Computed values

Ag₃SnF₇ (space group Cm) | r2SCAN | shear modulus G: 9.8 GPa | elastic modulus (E): 27.9 GPa | Poisson's ratio ν: 0.42 | density: 6.08 g/cc | bulk modulus under hydrostatic loading: 56.3 GPa | universal elastic anisotropy index: 2.4
KNiIO₆ (potassium nickel(IV) periodate) (space group P312) | r2SCAN | V_zz(O): -14.1 ×10²¹ V/m² | EFG asymmetry parameter η at the O site: 0.71 | absolute value of eQV_zz/h at the oxygen nucleus: 8.73 MHz | highest pure quadrupole resonance frequency of oxygen: 2.42 MHz
K3PuCl6 (space group R-3) | r2SCAN+rVV10 shifted to the HSE06 gap | RI at 589 nm (polarization ⊥ c): 1.55 | real part of the refractive index for E ∥ c at 589 nm: 1.54
Hf2ZrSi2 (space group P4/mbm) | r2SCAN | d_NN(Si–Si): 2.44 angstrom | nearest-neighbour Hf–Si distance: 2.73 angstrom | nearest-neighbour Zr–Si distance: 2.80 angstrom
La₆P₅Se (space group C2/m) | r2SCAN+rVV10 | real part ε_1 of the complex permittivity for 633 nm light: 9.0 | ε_2 at 633 nm: 6.8
MnAuZn₂ (space group F4̄3m) | r2SCAN | net magnetic moment μ: 0.99 μB/atom
CoF3 (space group C2) | r2SCAN+U | elastic stiffness constant C44: 47.3 GPa | elastic stiffness constant C55: 41.9 GPa | elastic stiffness constant C66: 29.7 GPa | elastic stiffness constant C15: 16.6 GPa | elastic stiffness constant C25: -24.7 GPa | elastic stiffness constant C35: -6.9 GPa
C₁₇H₁₂Cl₅N₄Re (space group P1̄) | r2SCAN+rVV10 | cell volume per atom: 12.5 Å^3/atom
C6H8Cl2N4S2 (space group P21/c) | r2SCAN+rVV10 | S 3p PDOS per atom integrated over occupied states: 3.7 | S 3p-band center vs. VBM (occupied states): -4.42 eV | Cl 3p PDOS per atom integrated over occupied states: 5.7 | Cl 3p-band center vs. VBM (occupied states): -1.71 eV
Ti₃Rh₅Pd (space group P6₃/mcm) | r2SCAN | reflectance (λ = 450 nm): 60 % | reflectance (λ = 550 nm): 61 % | reflectance (λ = 633 nm): 62 % | reflectance (λ = 650 nm): 62 %
CrNi₃As₄ (space group P2/m) | r2SCAN | DOS(E_F): 0.44 per eV per atom
YPdPt2Si2 (space group P-3m1) | r2SCAN | DOS(E_F): 0.30 per eV per atom